Fe-Al compound FeAl3 (P42/mnm, #136), positive charge carriers (holes) / r2SCAN + SOC (remark: The undoped crystal's own electrons and holes change the coefficient by 10 μV/K or more up to 10¹⁸ per cm³ at 300 K, up to 10¹⁹ at 600 K and up to 10²⁰ at 900 K, and the second set's often at heavier doping and lower temperature too. Those values hang on the gap, and on giving electrons and holes the same relaxation time. HSE06 gives these bands a gap of 0.65 eV) / thermopower at 900 K for a doping level of 1e+18 cm⁻³ 89 uV/K / thermopower at 900 K for a doping level of 1e+19 cm⁻³ 107 uV/K / thermopower at 900 K for a doping level of 1e+20 cm⁻³ 187 uV/K / thermopower at 900 K for a doping level of 1e+21 cm⁻³ 97 uV/K
Sr2FeO3Cl (P4/nmm, #129), temp. 600 K / r2SCAN+U / lattice contribution to the thermal conductivity parallel to a 2.6 W/m-K / b-direction phonon thermal conductivity kph 2.6 W/m-K / κL along c 0.88 W/m-K